According to CCSD(T)//ωB97X-D3(BJ), dissociative electron attachment to gas-phase Nb(SiH3)F4 producing NbF4⁻ and SiH3 (remark: not checked against measurements) has a thermodynamic energy threshold E_thr at 0 K of 0.09 eV.
At the PBE0-D3(BJ)//ωB97X-D3(BJ) level, the gas-phase dissociative ionization e⁻ + ScCp2(SiH3) → ScCp2 + SiH3⁺ + 2 e⁻ (remark: not checked against measurements) shows a thermodynamic energy threshold E_thr at 0 K of 10.64 eV.
According to ωB97M-V//ωB97X-D3(BJ), the gas-phase dissociative ionization e⁻ + Pt(CO)2(PMe3) → Pt(CO)2⁺ + PMe3 + 2 e⁻ (remark: not checked against measurements; far from the other functionals) has a thermodynamic energy threshold E_thr at 0 K of 10.10 eV.
At the PBE0-D3(BJ)//ωB97X-D3(BJ) level, the gas-phase dissociative electron attachment e⁻ + SbCl2(NEtMe) → SbCl(NEtMe) + Cl⁻ (remark: not checked against measurements) shows a thermodynamic energy threshold E_thr at 0 K of -0.03 eV.
According to CCSD(T)//ωB97X-D3(BJ), the gas-phase dissociative electron attachment e⁻ + 1,2,4,5-C6H2F4 → C6H2F3 (SMILES Fc1[c]cc(F)c(F)c1) + F⁻ (parent molecule: 1,2,4,5-tetrafluorobenzene) (remark: not checked against measurements) has a thermodynamic energy threshold E_thr at 0 K of 1.96 eV.
According to CCSD(T)//ωB97X-D3(BJ), the gas-phase dissociative electron attachment e⁻ + Ta(NtBu)F → Ta(NtBu) + F⁻ (remark: not checked against measurements) has a thermodynamic energy threshold E_thr at 0 K of 2.75 eV.
According to PBE0-D3(BJ)//ωB97X-D3(BJ), the gas-phase ion-pair formation e⁻ + GeH3(hmds) → GeH3⁻ + hmds⁺ (rearranged) + e⁻ (hmds: bis(trimethylsilyl)amido) (remark: not checked against measurements) has a thermodynamic energy threshold E_thr at 0 K of 7.70 eV.
At the PBE0-D3(BJ)//ωB97X-D3(BJ) level, the gas-phase dissociative ionization e⁻ + TiCl3(SMe) → TiCl3 + SMe⁺ (rearranged) + 2 e⁻ (remark: not checked against measurements) shows a thermodynamic energy threshold E_thr at 0 K of 10.62 eV.